Within PET-OMAD-S (machine-learned potential), LiCuAlGaSe4 in C2 is found to have a volume per atom of 21.9 Å3/atom.
the Cr-Pd-Au compound CrPd3Au in C2/c (spin polarization neglected) was studied in r2SCAN, where its DOS near E_F (about ±0.2 eV) equals 0.994 states/eV per atom.
the Sc-Pd-Au-Ga compound Sc4PdAu2Ga in R-3m was studied in MACE-MPA-0 (machine-learned potential), where its elastic modulus C44 equals 30.82 GPa, its Hill-averaged Poisson ratio equals 0.311, its polycrystalline longitudinal elastic wave velocity v_l equals 3.973 km s⁻¹, its polycrystalline transverse sound velocity equals 2.081 km s⁻¹ and its Debye temperature Θ_D from the average sound velocity equals 258.5 K.
B2 RhHf was studied in r2SCAN, where its DOS near E_F (about ±0.2 eV) equals 0.854 states/eV per atom and its average Fermi velocity equals 5.841 10⁵ m/s.
HgSiSe in P3m1 (at 1 GPa) was studied in LDA, where its DOS near E_F (about ±0.2 eV) equals 0.293 states/eV per atom and its average Fermi velocity equals 8.393 10⁵ m/s.
the Co-Pt-Ni compound CoPt12Ni3 in P4/mmm was studied in r2SCAN, where its DOS near E_F (about ±0.4 eV) equals 1.089 states/eV per atom, its spin polarisation of the electronic states near the Fermi level equals -36.63 % and its largest local spin magnetic moment μ_spin equals 2.236 μB.
In the lab, unstrained Se (gray, hexagonal, P3121) shows a density of 4.809 g/cm³. In the lab, unstrained Se (γ, A8, P3121) shows a = 4.366, c = 4.954 Å (298 K). Within r²SCAN+D3(BJ), trigonal Se (+4.5% strain applied along the [11-20] axis) is found to have a c lattice constant of 4.995 Å, a theoretical density of 4.771 g cm⁻³, a mean nearest-neighbour distance of 2.379 Å, a minimum first-shell distance around Se of 2.379 Å, a maximum distance from Se to its first-shell neighbors of 2.381 Å and a mean ε_trans of -1.319 %.
Within r2SCAN, iridium nickel silicide (IrNiSi) in P4/nmm is found to have a volume per atom of 12.3 Å3/atom.